Computed values

formula	symmetry	method	energy of mixing from HfZrO4 and TiZrO4 in the Pc structure [meV/atom]
HfTiZr2O8	No. 1	PET-MAD-S 1.6 (machine-learned potential)	13.25